r2SCAN+rVV10 run on (211)-oriented AgCu2Y2 surface (P4/mbm) finished: E_surf = 1.34 J m-2
r²SCAN run on (51-3)-oriented Au2Ni4Si7 surface (C2/m), spin polarization neglected finished: E_surf = 1.48 J m-2
r2SCAN+rVV10 run on Ti(NO3)4 (P21/c), (110) surface finished: E_surf = 0.13 J m-2
RPBE run on (100)-oriented Ag4GaZn surface (Pnma) finished: E_surf = 0.65 J m-2
r²SCAN run on (021)-oriented O16PtZn15 surface (Cm) (remark: may be polar) finished: E_surf = 1.04 J m-2
r²SCAN run on (310)-oriented Pd7Te3 surface (C2/m) (remark: perhaps lowered by a distortion) finished: E_surf = 0.49 J m-2
r²SCAN run on (015)-oriented B4TiV2 surface (Immm) finished: E_surf = 3.62 J m-2
r2SCAN+rVV10 run on (001)-oriented CdCu2GeS4 surface (I-42m) (remark: may be polar) finished: E_surf = 1.31 J m-2
r²SCAN run on (11-3)-oriented La2O5Zn2 surface (Cc) finished: E_surf = 0.96 J m-2
r²SCAN run on Y15VO16(O2)8 (Cm), (110) surface (remark: may be polar) finished: E_surf = 0.89 J m-2
r²SCAN run on (10-10)-oriented Ba3O9Ti2Zr surface (P63/mmc) finished: E_surf = 1.28 J m-2
r²SCAN run on (111)-oriented BaCaF7Ga surface (P2/c) finished: E_surf = 0.45 J m-2